formula  case  functional  remark  result
PtIn2 on Ge(001)  -  r²SCAN  -  interface energy 0.81 J/m²
Sb2Te(0001) [P-3m1] on top of RbCaF3(100) [Pm-3m]  -  r²SCAN+rVV10  this method failed a lab check: work of separation  work of separation 0.22 J/m²
AgInS2(110) [I-42d] on top of AgAlSe2(110) [I-42d], lattice match 2  -  HSE  not checked against measurements  valence offset (film less substrate) -0.08 eV; conduction offset (film less substrate) -0.93 eV
interface between LaTe and O-terminated diamond(001)  -  r²SCAN  -  interface energy -3.28 J/m²
CuGaSe2(110) [I-42d] on top of GaAs(110) [F-43m]  -  HSE  -  valence offset (film less substrate) -0.25 eV
P-6m2 WC(10-10) on F-43m BeSe(110)  -  r²SCAN+rVV10  this method failed a lab check: work of separation  work of separation 1.14 J/m²
Al substituting for Si at the Si(001)/SiO2 interface (dimer-containing model)  0.42 × 10¹⁴ atoms per square centimeter  r²SCAN  an idealized interface; this method failed its lab check  segregation energy (from the interior of Si) -0.97 eV
NbAu2(10-10) [P6/mmm]/AlInN2(010) [Pmc21] [wurtzite (10-10)] stack  -  r²SCAN+rVV10 with HSE06 band edges  this method failed a lab check: a barrier's change between two metals on one substrate  electron barrier 0.31 eV; hole barrier 2.21 eV
crystalline VN gate on Al2O3, with 7 O/nm² at the interface  -  r²SCAN  a learned potential made the glass; this method failed its lab check  effective work function 6.184 eV
interface between Nb2Se3 and GaN(0001)  -  r²SCAN with HSE06 band edges  this method failed its lab check  electron barrier -0.05 eV; hole barrier 3.20 eV
Co2FeAl(110) [Fm-3m] on top of Bi2In4S9(001) [P21/m]  -  r²SCAN+rVV10  -  shortest distance across 2.15 Å; interface dipole 0.22 eV
F-43m AlAs(100) on I-42m Cu2CdGeSe4(001)  -  r²SCAN+rVV10 with HSE06 band edges  -  valence offset (film less substrate) 0.63 eV; conduction offset (film less substrate) 1.78 eV
film of Zr(0001) on antifluorite-structured Li2O(111)  -  r²SCAN+rVV10  this method failed a lab check: a work of adhesion's change between two substrates  work of separation 0.81 J/m²; work of adhesion (at most twice the metal's surface energy) 0.81 J/m²; contact angle 126 degrees
interface between TiRh3 and AlN(0001)  -  r²SCAN  -  interface energy 2.05 J/m²
Fd-3m LiZn(110) on I-42d AgInSe2(110)  -  r²SCAN+rVV10  -  shortest distance across 2.42 Å; interface dipole -0.65 eV
phosphorene/PdSe2 heterobilayer  -  r²SCAN+rVV10 with HSE06 band edges  this method failed a lab check: barrier for holes  hole barrier from the lower sheet into the upper -0.533 eV
interface between ScCu and InGaP2(001)  -  r²SCAN with HSE06 band edges  this method failed its lab check  electron barrier 0.50 eV; hole barrier 1.24 eV
film of Pd(001) on Pb-ended tetragonal perovskite-structured PbTiO3(100)  -  r²SCAN+rVV10  -  spacing 2.29 Å
CaTl gate on HfO2  -  r²SCAN with HSE06 band edges  a learned potential made the glass; doubtful  hole barrier 4.593 eV
amorphous SiO2/largely crystalline HfO2 with an oxide layer of 75% Ge and 25% Al  -  r²SCAN with HSE06's opening  a learned potential made the glass  calculated slab gap 4.879 eV
interface of LaInO3 with BiGaxIn1−xO3 (x = 0.25) on BiGa0.25In0.75O3(001)  -  a dielectric-dependent hybrid with spin–orbit coupling  -  hole barrier from the first layer into the second -0.580 eV; calculated first layer's gap 4.895 eV; calculated second layer's gap 3.538 eV
largely disordered Mg3Ti gate on HfSiO4, with 4.5 O/nm² at the interface  -  r²SCAN with HSE06 band edges  a learned potential made the glass; doubtful  hole barrier 5.155 eV
interface between Ca5Sb3 and GaN(000-1)  -  r²SCAN  -  interface energy 1.08 J/m²
largely disordered NiSr on amorphous ZrO2 with 7 O/nm² between them  -  r²SCAN  a learned potential made the glass; this method failed its lab check  effective work function 3.598 eV